Relaxed structures from a DFT study of Si on Ga's site at the Ga core of the perfect 60° dislocation in GaAs (F-43m)

They can include metastable forms and reference structures, such as a clean host or a free molecule. Learned potentials proposed many of the starting structures, and made any amorphous part.

The defect in the dipole's cell (As288Ga287Si, net moment 1 μB), relaxed in r2SCAN:
576
Lattice="18.9511 -19.7375 -0.8986 22.6495 19.7375 0.508 0 0 16.0337" pbc="T T T"
As 24.784 -0.437 -0.213
As 23.015 -3.71 0.016
Ga 18.337 -2.88 0.001
Ga 25.318 -2.865 0.017
Ga 23.18 -6.17 0.143
As 16.101 -3.754 0.087
As 20.644 -16.858 0.208
Ga 23.025 -16.023 0.206
As 23.189 -13.555 0.236
As 25.608 -10.269 0.231
Ga 20.927 -9.451 0.223
As 20.874 -6.991 0.164
As 27.962 -6.91 0.206
Ga 16.268 -6.195 0.224
As 30.356 -3.421 0.181
Ga 16.129 -16.032 0.265
As 16.277 -13.58 0.325
Ga 25.554 -12.762 0.252
Ga 18.58 -12.738 0.265
As 18.623 -10.284 0.266
Ga 27.954 -9.432 0.272
Ga 30.305 -5.982 0.272
Ga 14.067 -9.48 0.386
As 14.011 -7.058 0.391
Ga 11.644 -3.019 0.417
As 11.137 -0.644 0.385
As 11.782 -10.287 0.512
Ga 32.912 -2.757 0.461
Ga 9.473 -6.369 0.622
As 7.16 -7.047 0.727
As 9.47 -3.987 0.745
As 33.634 -0.364 0.657
As 40.426 -0.435 0.658
Ga 36 0.43 0.666
As 36.473 2.862 0.834
Ga 5.169 -2.855 0.876
Ga 1.198 0.443 1.046
Ga 32.123 3.993 1.012
Ga 34.438 7.046 0.96
As 5.709 -0.439 1.072
Ga 8.135 0.331 1.068
As 8.822 2.744 1.139
As 32.117 6.377 1.06
Si 30.276 0.935 1.237
Ga 29.811 10.283 1.169
As 29.838 3.23 1.251
Ga 11.357 3.451 1.267
As 11.314 6.003 1.252
Ga 13.65 6.923 1.33
Ga 27.548 7.09 1.269
As 13.656 9.445 1.276
As 27.516 9.507 1.273
Ga 16.001 10.27 1.348
As 16.062 12.757 1.348
Ga 25.329 13.592 1.343
Ga 25.443 3.747 1.42
As 18.403 6.151 1.413
As 25.305 6.192 1.368
Ga 20.709 6.983 1.412
As 20.667 9.444 1.38
Ga 22.971 10.282 1.358
As 23.026 12.739 1.381
Ga 18.422 13.555 1.393
As 18.619 16.02 1.45
As 25.501 16.043 1.419
As 14.446 -0.544 1.546
As 16.251 2.834 1.468
As 23.208 2.864 1.522
Ga 18.553 3.685 1.501
Ga 20.994 16.865 1.461
Ga 16.675 0.385 1.673
As 21.359 -0.44 1.763
As 28.323 -0.263 1.779
Ga 23.612 0.425 1.756
As 19.52 -3.717 2.027
Ga 21.795 -2.88 1.989
As 26.625 -3.615 2.062
Ga 14.932 -2.93 2.073
Ga 28.975 -2.709 2.102
Ga 19.538 -16.019 2.221
Ga 22.041 -12.728 2.24
As 22.097 -10.261 2.229
Ga 24.429 -9.441 2.225
As 17.419 -7.016 2.228
As 24.4 -6.96 2.161
Ga 19.697 -6.172 2.16
Ga 26.729 -6.107 2.184
As 17.201 -16.882 2.257
As 19.711 -13.56 2.261
Ga 15.168 -12.738 2.342
As 29.117 -10.316 2.294
Ga 17.479 -9.463 2.275
As 31.475 -6.885 2.306
As 15.194 -10.302 2.374
Ga 12.87 -6.264 2.413
Ga 33.853 -6.122 2.447
As 12.75 -3.852 2.4
Ga 10.637 -9.52 2.541
As 34.009 -3.64 2.497
Ga 32.421 0.728 2.496
As 10.613 -7.122 2.599
Ga 36.445 -2.868 2.56
As 36.981 -0.439 2.688
Ga 39.36 0.422 2.679
Ga 6.073 -6.206 2.757
Ga 8.461 -3.095 2.792
Ga 35.426 3.767 2.845
As 6.158 -3.775 2.855
As 35.523 6.194 2.938
As 2.271 -0.415 3.043
As 33.125 3.043 2.959
As 9.05 -0.728 3.095
Ga 4.65 0.437 3.074
As 5.204 2.865 3.106
Ga 7.653 3.621 3.138
Ga 30.987 7.121 3.1
As 7.759 6.114 3.162
Ga 10.138 6.891 3.235
As 30.962 9.521 3.151
As 12.668 2.705 3.311
Ga 28.719 3.936 3.296
As 28.702 6.338 3.264
Ga 12.486 10.321 3.258
Ga 26.388 10.314 3.293
As 26.423 12.748 3.333
Ga 13.147 0.234 3.429
Ga 14.988 3.636 3.429
As 14.878 6.122 3.358
As 21.878 6.162 3.424
Ga 17.206 6.965 3.404
Ga 24.156 7.009 3.377
As 17.179 9.442 3.363
As 24.11 9.458 3.357
Ga 19.508 10.262 3.384
As 19.571 12.728 3.395
Ga 21.9 13.564 3.395
Ga 24.432 16.889 3.439
As 19.765 2.858 3.532
As 26.565 2.936 3.459
Ga 22.038 3.706 3.509
As 22.096 16.022 3.455
As 17.897 -0.447 3.727
Ga 20.155 0.41 3.724
Ga 27.078 0.542 3.747
As 24.855 -0.415 3.785
As 23.023 -3.7 4.022
Ga 18.336 -2.881 4.009
Ga 25.329 -2.854 4.025
Ga 23.185 -6.164 4.149
As 16.1 -3.755 4.095
As 20.645 -16.858 4.216
Ga 23.025 -16.023 4.214
As 23.189 -13.556 4.244
As 25.606 -10.271 4.239
Ga 20.927 -9.449 4.23
As 20.877 -6.988 4.171
As 27.956 -6.914 4.213
Ga 16.267 -6.195 4.232
As 30.327 -3.429 4.186
Ga 16.104 -16.038 4.265
As 16.267 -13.583 4.331
Ga 25.553 -12.763 4.26
Ga 18.574 -12.74 4.271
As 18.622 -10.284 4.274
Ga 27.952 -9.435 4.278
Ga 30.295 -5.986 4.274
Ga 14.067 -9.483 4.393
As 14.011 -7.06 4.398
Ga 11.645 -3.019 4.426
As 11.139 -0.644 4.396
As 11.783 -10.293 4.52
Ga 32.844 -2.712 4.473
Ga 9.474 -6.369 4.631
As 33.337 -0.262 4.587
Ga 35.814 0.453 4.643
As 7.161 -7.047 4.737
As 40.434 -0.44 4.667
As 9.471 -3.987 4.754
As 36.433 2.862 4.831
Ga 5.17 -2.857 4.885
Ga 32.129 3.956 5.014
Ga 34.44 7.038 4.967
As 5.709 -0.44 5.08
Ga 8.136 0.33 5.077
Ga 1.202 0.444 5.053
As 8.822 2.744 5.147
As 32.128 6.348 5.07
As 29.893 3.125 5.228
Ga 29.813 10.283 5.181
Ga 11.357 3.451 5.276
As 11.314 6.003 5.26
Ga 13.65 6.924 5.338
Ga 27.55 7.096 5.284
As 13.655 9.446 5.284
As 27.517 9.511 5.285
As 18.405 6.151 5.423
As 25.307 6.197 5.384
Ga 20.71 6.982 5.425
As 20.668 9.443 5.39
Ga 16 10.27 5.356
Ga 22.972 10.281 5.369
As 23.026 12.738 5.391
As 16.063 12.758 5.354
Ga 18.423 13.555 5.401
Ga 25.331 13.588 5.356
As 25.502 16.04 5.429
As 16.254 2.834 5.478
As 23.201 2.862 5.535
Ga 18.557 3.685 5.511
Ga 25.428 3.753 5.462
As 18.619 16.018 5.457
Ga 20.994 16.861 5.468
As 14.447 -0.544 5.556
Ga 16.676 0.385 5.684
Ga 23.632 0.424 5.747
As 21.373 -0.439 5.764
As 28.265 -0.357 5.801
As 19.523 -3.715 6.035
Ga 21.799 -2.879 5.997
As 26.604 -3.654 6.074
Ga 14.933 -2.93 6.082
Ga 28.949 -2.771 6.128
Ga 30.242 0.911 6.122
Ga 19.526 -16.022 6.223
Ga 22.036 -12.733 6.247
As 22.091 -10.267 6.236
Ga 24.422 -9.451 6.233
As 17.422 -7.013 6.236
As 24.388 -6.975 6.17
Ga 19.7 -6.169 6.167
Ga 26.715 -6.134 6.195
As 17.185 -16.883 6.255
As 19.704 -13.563 6.267
As 29.116 -10.314 6.301
Ga 17.482 -9.459 6.283
As 31.473 -6.881 6.31
Ga 15.177 -12.73 6.352
As 15.198 -10.296 6.382
Ga 12.87 -6.266 6.421
Ga 33.849 -6.111 6.444
As 12.75 -3.853 6.409
Ga 10.638 -9.523 6.548
As 34.004 -3.621 6.477
As 10.613 -7.125 6.607
Ga 36.438 -2.856 6.557
As 36.921 -0.421 6.635
Ga 39.321 0.423 6.654
Ga 6.073 -6.209 6.767
Ga 8.461 -3.096 6.801
Ga 32.558 0.727 6.754
As 6.158 -3.777 6.864
Ga 35.453 3.787 6.864
As 33.164 3.08 6.989
As 35.535 6.209 6.951
As 9.049 -0.729 7.104
As 2.273 -0.415 7.05
Ga 4.651 0.438 7.082
As 5.204 2.865 7.114
Ga 7.653 3.622 7.146
Ga 30.995 7.11 7.103
Ga 28.755 3.923 7.244
As 7.759 6.114 7.17
Ga 10.138 6.892 7.242
As 30.965 9.513 7.158
As 12.667 2.705 7.319
As 28.711 6.325 7.267
Ga 12.485 10.323 7.265
Ga 26.393 10.304 7.312
As 26.425 12.74 7.346
Ga 13.145 0.233 7.437
Ga 14.987 3.635 7.437
As 14.876 6.122 7.366
As 21.882 6.159 7.436
Ga 17.204 6.965 7.411
Ga 24.16 7.01 7.393
As 17.178 9.442 7.37
As 24.111 9.458 7.369
Ga 19.506 10.263 7.392
As 19.57 12.729 7.403
Ga 21.899 13.564 7.403
Ga 24.431 16.891 7.446
As 19.767 2.857 7.544
As 26.596 2.917 7.462
Ga 22.041 3.702 7.527
As 22.095 16.022 7.463
As 17.907 -0.445 7.734
Ga 20.171 0.411 7.732
As 24.821 -0.433 7.804
Ga 27.038 0.498 7.758
As 23.017 -3.708 8.032
Ga 18.339 -2.879 8.018
Ga 25.323 -2.87 8.037
As 16.102 -3.754 8.104
As 20.638 -16.858 8.219
Ga 23.021 -16.024 8.219
As 25.605 -10.273 8.247
Ga 20.926 -9.451 8.239
As 20.874 -6.991 8.18
As 27.957 -6.919 8.223
Ga 16.268 -6.194 8.24
Ga 23.181 -6.171 8.159
As 30.337 -3.434 8.203
Ga 16.116 -16.035 8.278
As 16.272 -13.582 8.341
As 23.186 -13.557 8.25
Ga 25.552 -12.765 8.268
Ga 18.577 -12.74 8.28
As 18.622 -10.284 8.283
Ga 27.952 -9.438 8.287
Ga 30.299 -5.99 8.286
Ga 14.068 -9.481 8.403
As 14.012 -7.059 8.407
Ga 11.645 -3.021 8.434
As 11.138 -0.646 8.403
As 11.784 -10.29 8.53
Ga 32.879 -2.744 8.487
Ga 9.474 -6.373 8.64
As 7.161 -7.054 8.745
As 40.408 -0.432 8.653
As 33.522 -0.327 8.697
Ga 35.92 0.442 8.681
As 9.47 -3.99 8.762
As 36.455 2.867 8.848
Ga 5.17 -2.855 8.892
Ga 32.132 3.964 9.034
Ga 34.441 7.042 8.978
As 5.711 -0.44 9.087
Ga 8.136 0.331 9.085
Ga 1.188 0.445 9.051
As 32.129 6.354 9.084
As 8.822 2.744 9.155
As 29.891 3.125 9.231
Ga 29.814 10.274 9.188
Ga 11.357 3.451 9.284
As 11.313 6.003 9.268
Ga 13.649 6.924 9.345
Ga 27.569 7.057 9.305
As 13.654 9.447 9.29
As 27.525 9.483 9.299
As 18.403 6.15 9.43
As 25.315 6.186 9.393
Ga 20.708 6.982 9.431
As 20.666 9.443 9.397
Ga 15.999 10.274 9.36
Ga 22.97 10.282 9.377
As 23.026 12.739 9.398
As 16.059 12.764 9.355
Ga 18.42 13.56 9.405
Ga 25.329 13.593 9.361
As 25.502 16.043 9.435
As 16.251 2.833 9.485
As 23.221 2.86 9.547
Ga 18.553 3.685 9.519
Ga 25.459 3.741 9.468
As 18.614 16.026 9.455
Ga 20.989 16.866 9.472
As 14.446 -0.545 9.562
Ga 16.676 0.385 9.688
As 21.377 -0.438 9.782
As 28.276 -0.36 9.813
Ga 23.638 0.421 9.777
As 19.522 -3.715 10.044
Ga 21.798 -2.88 10.008
As 26.606 -3.657 10.085
Ga 14.933 -2.93 10.09
Ga 28.951 -2.771 10.139
Ga 30.279 0.891 10.061
Ga 19.536 -16.02 10.234
As 22.092 -10.267 10.245
Ga 24.422 -9.452 10.242
As 17.421 -7.013 10.245
As 24.389 -6.976 10.179
Ga 19.699 -6.17 10.177
Ga 26.715 -6.136 10.203
As 17.199 -16.881 10.269
As 19.708 -13.562 10.277
Ga 22.038 -12.732 10.256
As 29.116 -10.318 10.311
Ga 17.483 -9.459 10.292
As 31.473 -6.888 10.321
Ga 15.179 -12.729 10.361
As 15.198 -10.295 10.392
Ga 12.87 -6.267 10.43
As 12.75 -3.854 10.417
Ga 33.853 -6.129 10.457
As 34.015 -3.646 10.498
Ga 10.637 -9.525 10.558
As 10.613 -7.126 10.617
Ga 36.451 -2.868 10.572
As 36.983 -0.438 10.672
Ga 39.362 0.423 10.679
Ga 32.583 0.726 10.736
Ga 6.072 -6.206 10.772
Ga 8.46 -3.095 10.809
As 6.157 -3.775 10.871
Ga 35.455 3.789 10.874
As 2.267 -0.412 11.049
As 33.168 3.079 11.005
As 35.537 6.21 10.961
As 9.048 -0.728 11.112
Ga 4.647 0.438 11.085
As 5.202 2.865 11.12
Ga 30.995 7.108 11.118
Ga 7.651 3.621 11.153
As 7.757 6.113 11.178
As 30.964 9.51 11.17
As 12.666 2.705 11.327
Ga 28.8 3.848 11.319
As 28.731 6.273 11.294
Ga 10.137 6.89 11.251
Ga 12.485 10.319 11.274
Ga 26.389 10.312 11.305
As 26.422 12.747 11.348
Ga 13.147 0.234 11.445
Ga 14.986 3.636 11.445
As 14.876 6.123 11.374
As 21.879 6.16 11.44
Ga 17.203 6.966 11.418
Ga 24.157 7.006 11.396
As 17.176 9.443 11.375
As 24.11 9.457 11.373
Ga 19.505 10.264 11.398
As 19.569 12.73 11.406
Ga 21.898 13.567 11.408
As 19.766 2.857 11.548
As 26.609 2.908 11.485
Ga 22.04 3.704 11.528
As 22.095 16.025 11.465
Ga 24.431 16.892 11.452
As 17.898 -0.447 11.74
Ga 20.157 0.41 11.737
As 24.861 -0.426 11.827
Ga 27.097 0.5 11.801
As 23.02 -3.705 12.041
Ga 18.336 -2.881 12.026
Ga 25.327 -2.867 12.049
As 16.1 -3.755 12.112
As 20.646 -16.857 12.23
Ga 23.026 -16.023 12.229
Ga 20.928 -9.45 12.247
As 20.875 -6.99 12.189
As 27.956 -6.92 12.232
Ga 16.267 -6.196 12.249
Ga 23.182 -6.169 12.168
As 30.331 -3.44 12.216
Ga 16.125 -16.033 12.289
As 16.276 -13.579 12.35
As 23.189 -13.557 12.26
Ga 25.553 -12.765 12.277
Ga 18.58 -12.738 12.289
As 18.624 -10.283 12.291
As 25.606 -10.274 12.256
Ga 27.952 -9.439 12.296
Ga 30.297 -5.993 12.296
Ga 14.066 -9.484 12.411
As 14.01 -7.061 12.416
Ga 11.645 -3.019 12.442
As 11.138 -0.644 12.411
As 11.781 -10.297 12.539
Ga 32.869 -2.768 12.496
Ga 9.474 -6.369 12.647
As 40.443 -0.439 12.668
As 33.531 -0.35 12.667
Ga 35.948 0.447 12.691
As 7.16 -7.047 12.752
As 9.47 -3.987 12.77
Ga 5.167 -2.855 12.9
As 36.46 2.872 12.858
Ga 34.436 7.033 12.989
As 5.704 -0.438 13.094
Ga 8.132 0.33 13.092
Ga 1.208 0.444 13.063
Ga 32.113 3.942 13.05
As 32.124 6.337 13.096
As 8.819 2.744 13.163
Ga 29.81 10.284 13.192
As 29.935 2.98 13.322
Ga 11.355 3.45 13.292
As 11.312 6.003 13.277
Ga 27.553 7.086 13.281
As 13.654 9.445 13.301
As 27.517 9.504 13.292
As 18.402 6.153 13.437
As 25.31 6.186 13.394
Ga 13.649 6.923 13.354
Ga 20.708 6.983 13.438
As 20.666 9.445 13.404
Ga 16.001 10.266 13.371
Ga 22.97 10.284 13.382
As 23.024 12.741 13.405
As 16.065 12.752 13.366
Ga 18.424 13.551 13.414
Ga 25.328 13.593 13.368
As 25.499 16.045 13.443
As 16.251 2.834 13.493
As 23.209 2.862 13.548
Ga 18.553 3.686 13.525
Ga 25.448 3.738 13.475
As 18.627 16.015 13.466
Ga 21.001 16.862 13.481
As 14.446 -0.544 13.572
Ga 16.675 0.385 13.698
As 21.361 -0.441 13.779
Ga 23.616 0.422 13.765
As 28.338 -0.342 13.871
Ga 21.796 -2.882 14.015
As 19.52 -3.716 14.052
As 26.608 -3.654 14.094
Ga 14.933 -2.93 14.098
Ga 19.54 -16.02 14.243
Ga 24.423 -9.451 14.25
As 24.389 -6.975 14.188
Ga 19.699 -6.17 14.185
Ga 26.715 -6.132 14.212
Ga 28.951 -2.759 14.154
As 17.204 -16.881 14.278
As 19.71 -13.562 14.286
Ga 22.04 -12.731 14.265
As 22.093 -10.266 14.254
As 29.116 -10.315 14.321
Ga 17.484 -9.458 14.301
As 17.421 -7.013 14.253
As 31.475 -6.886 14.331
Ga 15.184 -12.726 14.37
As 15.199 -10.293 14.4
Ga 12.87 -6.265 14.438
As 12.75 -3.852 14.425
Ga 33.857 -6.135 14.465
As 34.029 -3.655 14.498
Ga 10.637 -9.52 14.564
As 10.613 -7.122 14.624
Ga 36.463 -2.872 14.575
Ga 30.285 0.852 14.642
As 37.012 -0.444 14.673
Ga 39.381 0.421 14.68
Ga 32.755 0.705 14.728
Ga 6.072 -6.206 14.781
Ga 8.46 -3.095 14.817
As 6.157 -3.774 14.879
Ga 35.476 3.794 14.892
As 33.182 3.088 15.016
As 35.542 6.214 14.971
As 9.047 -0.727 15.119
As 2.27 -0.412 15.068
Ga 4.649 0.438 15.1
As 5.203 2.866 15.131
Ga 30.982 7.124 15.11
Ga 7.652 3.621 15.163
Ga 28.756 3.945 15.229
As 7.758 6.114 15.188
As 30.962 9.524 15.173
As 12.666 2.705 15.335
As 28.698 6.345 15.276
Ga 10.137 6.892 15.261
Ga 12.486 10.32 15.285
Ga 26.389 10.31 15.314
As 14.876 6.122 15.383
As 21.88 6.161 15.448
Ga 17.204 6.965 15.428
Ga 24.157 7.011 15.398
As 17.177 9.442 15.387
As 24.109 9.459 15.38
Ga 19.506 10.263 15.408
As 19.57 12.729 15.42
As 26.422 12.746 15.356
Ga 21.898 13.565 15.419
Ga 13.146 0.234 15.453
As 26.606 2.903 15.474
Ga 14.987 3.636 15.453
Ga 22.036 3.704 15.534
As 22.095 16.024 15.481
Ga 24.431 16.892 15.463
As 19.763 2.858 15.556
As 17.9 -0.446 15.75
Ga 20.161 0.411 15.746
Ga 27.005 0.46 15.761
